DFT results

In the lab, TiO2 (I41/amd) shows a density of 3.84 g/cm³ (anatase, specific gravity) and a cohesive energy of 6.5625 eV per atom (anatase, 0 K).
Task: estimate the r2SCAN+rVV10 result for anatase titanium dioxide [I4₁/amd].
Answer: density 3.91 g/cm³, energy above competing phases 7 meV/atom and cohesive energy 6.91 eV/atom

Task: estimate the DFT-r2SCAN result for orthorhombic LaRhGe₂ [Cmcm].
Answer: density 7.76 g/cm³, energy above competing phases -13 meV/atom, cohesive energy 5.21 eV/atom and states at Fermi level 0.44 per eV per atom

Q: What does DFT-r2SCAN give for SrMg2B30C6N24 [P-3]?
A: The density is 2.39 g/cm³ and the cohesive energy is 6.58 eV/atom.

Q: What does r2SCAN+rVV10 give for InGa3Sb4 [P-43m]?
A: The density is 5.61 g/cm³, the energy above competing phases is 15 meV/atom and the cohesive energy is 3.04 eV/atom.

Task: estimate the DFT-r2SCAN result for HfIrZn [Cmcm].
Answer: density 14.43 g/cm³, energy above competing phases -95 meV/atom, cohesive energy 5.81 eV/atom and states at Fermi level 0.34 per eV per atom

Q: What does DFT-r2SCAN give for triclinic TiSn₄O₁₀ [P1̄]?
A: The density is 6.43 g/cm³, the energy above competing phases is 21 meV/atom and the cohesive energy is 5.21 eV/atom.

Q: What does rev-vdW-DF2 give for rhombohedral Al₂ZrTe₄ [R3m]?
A: The density is 5.20 g/cm³, the energy above competing phases is 74 meV/atom and the states at Fermi level is 0.10 per eV per atom.

Task: estimate the r2SCAN+U+rVV10 result for Cr3Ge2O7Cl3 [R3m].
Answer: density 3.83 g/cm³ and energy above competing phases 113 meV/atom

Task: estimate the DFT-r2SCAN result for rhombohedral ZrWC₂ [R3̄m].
Answer: density 10.81 g/cm³, energy above competing phases 115 meV/atom, cohesive energy 7.69 eV/atom and states at Fermi level 0.27 per eV per atom

Q: What does r2SCAN+rVV10 give for Na4In2Te3 [R-3m]?
A: The density is 4.14 g/cm³, the energy above competing phases is 63 meV/atom and the cohesive energy is 2.71 eV/atom.

As measured, Fe (Fm-3m) has a density of 7.65 g/cm³ (γ, fcc, high-temperature phase) and a cohesive energy of 95.2 kcal/mol (γ, standard sublimation enthalpy).
Q: What does DFT-r2SCAN give for fcc iron [Fm3̄m]?
A: The density is 7.64 g/cm³, the energy above competing phases is 102 meV/atom, the cohesive energy is 4.56 eV/atom and the states at Fermi level is 0.76 per eV per atom.

Task: estimate the DFT-r2SCAN result for tetragonal Hf₁₆Ni₃₁InAl₁₆ [I4̄m2].
Answer: density 9.69 g/cm³, energy above competing phases 42 meV/atom, cohesive energy 5.38 eV/atom and states at Fermi level 0.68 per eV per atom